At the PBEsol level, Pb2Cd3SSe4 in Imm2 shows a calculated direct gap E_g,dir of 0.861 eV.